Calculations on a neutral P interstitial (Pᵢ) in CsTaP₂O₈ [C2/m] (48-atom cell, chemical potentials of the pure elements) with r²SCAN yield a defect formation energy of 3.18 eV.
With optB88-vdW, we obtain for the (1 0 0) facet of Rb₂CaCl₂I₂ [I4/mmm] (slab thickness = 10.6 Å) an electron affinity of 1.60 eV.
With PBEsol, we obtain for the (10-10) surface of LiInSe2 [R-3m] (5.6 Å film) an ionization potential of 4.69 eV.
With HSE06, we obtain for Mg on the Ag site (MgAg) in Ba₅Ag [P4/mmm] (sublattice concentration 1/4) a density of states within about 0.4 eV of the Fermi level of 1.234 states/eV per atom.
With LDA, we obtain for S on the Se site (SSe) in a sheet of ScAgP₂Se₆ (sublattice concentration 1/18) an electron affinity of 4.30 eV.
With PBEsol, we obtain for a (001) film of LaPd₄Sn₆ (~10 Å thick, indexed on the ordered crystal's axes, outermost Sn replaced by In) a mean distance to the nearest neighbour of 2.684 Å, a height between the outermost atoms of 9.220 Å and a distance from a replaced site to the nearest atom of the rest of the film of 2.804 Å.
With HSE06, we obtain for the (1 0 0) facet of YNiSiN [P4/nmm] (slab thickness = 5.4 Å) a work function of 3.33 eV.
With HSE06, we obtain for the (110) surface of La5Ag4Cu [P4/mmm] (10.4 Å film) a calculated band gap of 0.00 eV.
With HSE06, we obtain for the (11-20) facet of Si₄CGe₃ [P3m1] (slab thickness = 3.7 Å) an electron affinity of 4.22 eV.
With r2SCAN+SOC, we obtain for In substituting for Ga in LaPdGa [P-6m2] (1 in 12) (remark: doubtful: it includes the strain energy of another functional's geometry) a substitution energy of 0.32 eV.
Calculations on a (100) film of La₃PtTe₂ (thickness: approx. 9 Å, indexing: ordered cell) with r²SCAN yield a work function of 2.97 eV.
Calculations on neutral Ir on the In site (IrIn) in IrInO₄ [I4₁md] (24-atom cell, chemical potentials of the pure elements) with PBEsol yield a defect formation energy of 1.14 eV.
Calculations on the (1 1 0) facet of Hf₃MnN [Cmcm] (slab thickness = 12.4 Å) with HISS yield a net moment of 0.58 μB per atom.
Calculations on the (110) surface of MgSc2Ir [Fm-3m] (11.7 Å film) with MACE-MPA-0 (machine-learned potential) yield a surface energy of 1.07 J/m².
Calculations on neutral Ti on the Pd site (TiPd) in Ti₅Pd [P4/mmm] (simulation box of 24 atoms) with PBEsol yield a density of states within about 0.4 eV of the Fermi level of 1.499 states/eV per atom.
Calculations on the (10-10) facet of AgSb₃ [R-3m] (slab thickness = 12.1 Å) with HSE06 yield a density of states within about 0.2 eV of the Fermi level of 0.269 states/eV per atom.
Calculations on CsSnF₂Br [Cm] with BEEF-vdW yield a hole mass (harmonic mean over directions) of 0.860 m_e.
Calculations on La3Pt2NiZnSn2 [Amm2] with r²SCAN yield an energy of formation of -0.93 eV per atom.
Calculations on Ta₃W₄Mo [R3] with r²SCAN yield a density of states within about 0.4 eV of the Fermi level of 0.714 states/eV per atom.
Calculations on CrIr₃Ru₂ [Amm2] with MACE-MPA-0 (machine-learned potential) yield an energy of formation of -0.11 eV per atom.
Calculations on the (1 1 0) facet of ordered AgTe₀.₅S₀.₅ [Cmc2₁] (slab thickness = 4.1 Å) with sX-LDA yield a calculated band gap of 2.08 eV.
With r2SCAN+SOC, we obtain for the neutral Pt vacancy (VPt) (site 2 of 5) in Y₂Pt₈P [Cm] (simulation box of 33 atoms) a density of states within about 0.4 eV of the Fermi level of 0.465 states/eV per atom.
Calculations on the (1 0 0) facet of SrMgAg₅ [I-4m2] (slab thickness = 3.6 Å) with HISS (remark: doubtful: it includes the strain energy of another functional's geometry) yield a surface energy of 0.85 J/m².
Calculations on the (0 0 1) facet of Pt₂Ni [I4/mmm] (slab thickness = 11.0 Å) with HSE06 yield a calculated band gap of 0.00 eV.
Calculations on SnSi2Ge3 [Pm] with HSE06 yield a calculated widest gap near the Fermi level of 0.758 eV and a calculated gap between filled and empty levels of 0.758 eV.
Calculations on a (001) film of NdTeCl (t ≈ 8 Å, outermost Te atoms replaced with Se) with PBEsol yield a largest spin moment on one atom of 3.032 μB.
With HSE06, we obtain for RuRhCo [I4mm] a density of states within about 0.2 eV of the Fermi level of 0.623 states/eV per atom, a spin polarisation near the Fermi level of 26.83 % and a largest spin moment on one atom of 2.242 μB.
With HSE06, we obtain for Ga on the Si site (GaSi) in Cu₄NiSi₂S₇ [P1] (sublattice concentration 1/4) (remark: doubtful: it includes the strain energy of another functional's geometry) a substitution energy of 0.53 eV.
With PBEsol, we obtain for the (11-20) facet of LaInAl [P-6m2] (slab thickness = 7.1 Å) a work function of 3.90 eV.
With HSE06, we obtain for the (1 0 0) facet of RuZn₃ [I4/mmm] (slab thickness = 9.3 Å) (remark: doubtful: it includes the strain energy of another functional's geometry) a surface energy of 1.75 J/m².
With HSE06, we obtain for the neutral Ca vacancy (VCa) in Ca₂LaAl₉ [C2/m] (36-atom cell, chemical potentials of the pure elements) (remark: doubtful: it includes the strain energy of another functional's geometry) a defect formation energy of 2.12 eV.
With r²SCAN, we obtain for Rh substituting for Pd in Pd3In [Pm-3m] (1 in 24) a substitution energy of 0.73 eV.